GGA-PBEsol run on Zr2AgAuCd4 in Amm2 finished: density of electronic states g(E) within roughly 0.2 eV on either side of the Fermi level = 0.531 states/eV per atom
PET-OMat-S (machine-learned potential) run on WCu in Pmma finished: atomic volume = 14.1 A^3/atom
GGA-PBEsol run on Ti₅W₄Ir in P4/mmm finished: enthalpy of formation = -0.16 eV atom⁻¹
DD-PBE0 run on sodium aluminum hexafluoride in I4/mmm, at 10 GPa finished: calculated minimum direct band gap = 12.10 eV
HSE run on Ca2Ta2O7 in Fd-3m, +1% uniaxial strain along [110], other dimensions held finished: mean nearest-neighbour distance = 2.054 angstrom, minimum distance from O to its nearest neighbors = 1.971 angstrom, longest O–neighbour distance in the first coordination sphere = 2.272 angstrom
GGA-PBEsol run on PbTi2SnO6 in Amm2, -1% uniaxial strain along [100] (remark: doubtful) finished: CBM effective mass = 1.11 m0
MACE-MPA-0 (machine-learned potential) run on In₂CrO₆ in I4̄2m finished: atomic volume = 12.9 A^3/atom
r²SCAN run on NiPtAu2Ag4 in Pm finished: density of electronic states g(E) within roughly 0.2 eV on either side of the Fermi level = 0.451 states/eV per atom
PBEsol+D3 run on InGaS₃ in Cmc2₁, (010)-plane biaxial strain: +2.4% finished: CBM effective mass = 0.18 m0
r²SCAN run on Ag₃PSe₄ in Pmn2₁, (100)-plane biaxial strain: +1.6% finished: atomic volume = 24.8 A^3/atom
r²SCAN run on Ti₃B₂O in Immm finished: density of electronic states g(E) within roughly 0.4 eV on either side of the Fermi level = 0.224 states/eV per atom, ΔE relative to the C2/m configuration = -23.79 meV per atom
GGA-PBEsol run on Ge₃TeSeS₄, freestanding sheet, in the unit cell of Sn₃TeSeS₄ (remark: doubtful) finished: ionization potential (IP) = 6.13 eV
MACE-MPA-0 (machine-learned potential) run on LaBiGeN₂O₂ in P3m1 finished: atomic volume = 18.0 A^3/atom
HSE run on MoP2 in Cmc21, -0.75% uniaxial strain along [100] finished: density of electronic states g(E) within roughly 0.2 eV on either side of the Fermi level = 0.112 states/eV per atom, total energy per atom referenced to zero strain = 0.700 meV per atom, uniaxial stress (tension positive) = -2.236 GPa
GGA-PBEsol run on Sr₉Cd₄Bi₉ in Pbam, (010)-plane biaxial strain: +1% finished: atomic volume = 34.1 A^3/atom
HSE06+D3 run on P2O3 in R3m finished: calculated minimum direct band gap = 5.658 eV
HSE run on Ti₃ZrBi₂P₂ in P3̄m1, ordered, space group P3m1, 4% unlike pairs (remark: doubtful: it includes the strain energy of another functional's geometry) finished: energy relative to the P3m1 ordering with 27% unlike pairs = 3.092 meV per atom
r²SCAN run on C₄H₅N₂O₃P in P2₁/c (remark: doubtful) finished: harmonic average of the effective mass of holes over crystal directions = 2.856 m0
DFT-LDA run on C6H5BrN2 in P-1 (remark: doubtful) finished: CBM effective mass = 7.94 m0
DFT-LDA run on KYIn₂Cl₆ in R3 finished: calculated band-gap energy = 3.67 eV
GGA-PBEsol run on MnPd₂Al₄ in R3̄m, ferromagnetic (101̄1) sheets with alternating magnetization finished: crystallographic density D_x = 6.015 g cm⁻³, mean nearest-neighbour distance = 2.537 angstrom
GGA-PBEsol run on Y₃Co₂Zn in P4/mmm finished: enthalpy of formation = -0.19 eV atom⁻¹
PET-OMat-S (machine-learned potential) run on InGa6N4As3 in R3m finished: enthalpy of formation = -0.08 eV atom⁻¹
HISS run on Ca₄Ni₄Si₃Ge in R3, (0001)-plane biaxial strain: +3% finished: density of electronic states g(E) within roughly 0.4 eV on either side of the Fermi level = 0.233 states/eV per atom, total energy per atom referenced to zero strain = 14.14 meV per atom, average in-plane normal stress (+ tensile, − compressive) = 3.757 GPa